Calculated properties

otherwise H-covered Si(110), band of the Si-H stretch of SiH2 bonded to C and Si (2 modes per cell) at the reacting site after the step SiH3CH3(g) → SiH2CH3* + H* (at two bonded surface atoms (bare Si and bare Si)), 1.3 nm² cell by rev-vdW-DF2 (remark: not checked against measurements; the product may have lower forms) → infrared intensity (per cell, field normal to the surface) 3.5 km/mol
the reaction Ru(PF3)5* → Ru(PF3)4* + PF3* on Ru(0001) by r2SCAN+rVV10//rev-vdW-DF2 (remark: the same calculation in rev-vdW-DF2 missed its lab check; the saddle is mainly another motion than the bond's breaking) → activation barrier from the adsorbed reactant 0.15 eV, energy of the transition state relative to the gas-phase reactant -0.64 eV
the reaction Rh(acac)(CO)2* → Rh(CH3C(O)CHC(CH2)O)(CO)2* + H* on Si-terminated MnP-type RhSi(011) (axes b < a < c), acac: acetylacetonate by harmonic transition-state theory on optB88-vdW//rev-vdW-DF2 (remark: the same calculation in rev-vdW-DF2 missed its lab check on barriers) → log10 of the forward rate constant in s⁻¹ (200 °C) 10.5, log10 of the forward rate constant in s⁻¹ (300 °C) 10.9, log10 of the forward rate constant in s⁻¹ (400 °C) 11.2, log10 of the backward rate constant in s⁻¹ (300 °C, per site at unit coverages) 9.6, log10 of the reaction probability per collision from the gas (300 °C) 0.0
gallium(III) nitride (GaN) [P6₃mc, hexagonal], hexagonal wurtzite, stretched by the same strain along both axes in (101̄0), thickness unconstrained by RPBE (remark: past the first instability in r2SCAN) → mean in-plane true stress (at 14% biaxial strain) 26.4 GPa, mean in-plane true stress (at 14.9% biaxial strain) 26.6 GPa, mean in-plane true stress (at 16% biaxial strain) 26.5 GPa, mean in-plane true stress (at 18% biaxial strain) 25.9 GPa
reduced-density amorphous InGaZnO₄ (ρ = 4.75 g cm⁻³), Zn atom (with a share of the trapped electrons; neighbours O at 1.92, 1.95 and 1.99 Å; nearest metal In at 2.68 Å; 1.59 Å from the defect) at an O vacancy (charge 0; the missing O was bonded to 1 In and 3 Zn; nearest metals Zn at 1.6 Å, In at 1.6 Å, Zn at 2.3 Å, Zn at 3.0 Å and Zn at 3.1 Å) by r2SCAN ΔSCF (remark: not checked against measurements; a learned potential made the glass; includes a lasting rearrangement of the glass) → core-level Zn 2p binding-energy shift (relative to its element's mean in the defect-free film) -0.34 eV
gaseous IrOBr4, name: tetrabromooxoiridium by B2GP-PLYP-D3(BJ)//ωB97X-D3(BJ) (remark: not checked against measurements; spin-contaminated) → anion vertical detachment energy 4.95 eV
amorphous Al₂O₃ bearing 7.2 OH groups per square nanometer, Ta atom (in C10H31N5Ta; bonded to 5 N, and to O of the surface) of reacted Ta(NMe2)5 (turned into C10H31N5Ta (with H from the slab, on O)), surface coverage 0.45 nm⁻² by PBEsol ΔSCF on r2SCAN+rVV10 geometries (remark: its lab check passed, but had no case like this; one small patch, and a learned potential made the glass; the surface is metastable, as it has a lower form; its calibration, in a metal, may not carry over; other products may be lower; less sure for a transition metal in a compound) → core-level Ta 4f7/2 binding energy (from the vacuum level of the adsorbate-free surface, calibrated to one measured line) 29.28 eV
Li2PdGa [F-43m], r2SCAN structure by LAK + Boltzmann transport with a constant mean free path (remark: not checked against measurements) → transverse orbital magnetoresistance Δρ/ρ (averaged over three axes, with field times mean free path at 100 T nm) 0.40 %, transverse orbital magnetoresistance Δρ/ρ (averaged over three axes, with field times mean free path at 1000 T nm) 17 %, longitudinal orbital magnetoresistance Δρ/ρ (averaged over three axes, with field times mean free path at 100 T nm) 0.17 %, longitudinal orbital magnetoresistance Δρ/ρ (averaged over three axes, with field times mean free path at 1000 T nm) 6.0 %
vapor-phase ligand metathesis of WCl₆ with SiH₂I₂ giving WCl₅I and SiH₂ClI by transition-state theory with Eckart tunneling on r2SCAN-D4//ωB97X-D3(BJ) (remark: not checked against measurements) → log10 of the rate constant in cm³ molecule⁻¹ s⁻¹ (100 °C, high-pressure limit) -37.3, log10 of the rate constant in cm³ molecule⁻¹ s⁻¹ (200 °C, high-pressure limit) -32.6, log10 of the rate constant in cm³ molecule⁻¹ s⁻¹ (300 °C, high-pressure limit) -29.5, log10 of the rate constant in cm³ molecule⁻¹ s⁻¹ (400 °C, high-pressure limit) -27.3
Pd3P [Pnma] by RPBE//rev-vdW-DF2 (remark: not checked against measurements; counts from a falsely ferromagnetic state of an element) → harmonic enthalpy of formation at 298 K (from solid Pd and black phosphorus) -0.486 eV/atom
bond scission in Al(CH₃)₂Cl* forming Al(CH₃)₂* + Cl* on Al-terminated θ-CuAl₂(001) after preadsorption of 21.9 Cu atoms nm⁻², periodic surface cell of 1.46 square nanometres by optB88-vdW//rev-vdW-DF2 (remark: the same calculation in rev-vdW-DF2 missed its lab check on clean surfaces' barriers; the surface itself rearranges; the layer rearranges into a lower form than its reference; an adsorbed state may be short-lived; it may split as it lands; the layer has a lower arrangement that the search missed; the barrier may be too high, as the path starts above the reactants' lowest state; counts from the reactant's rearranged layer; the top may be too high, as its layer is in a higher form than the reactant's; the layer is metastable) → activation barrier from the adsorbed reactant 0.98 eV
nickel disilicide (NiSi₂) [Fm3̄m, cubic], suspended (110)-oriented film, 1.14 nm in thickness,, d = 6 ML, current parallel to [001], T = 300 K by DFT-r2SCAN (remark: not checked against measurements) → ballistic conductance per width (Fermi level shifted by -0.2 eV) 6.15 G₀/nm, ballistic conductance per width (Fermi level shifted by -0.1 eV) 7.18 G₀/nm, ballistic conductance per width (Fermi level shifted by +0.1 eV) 7.19 G₀/nm, ballistic conductance per width (Fermi level shifted by +0.2 eV) 7.63 G₀/nm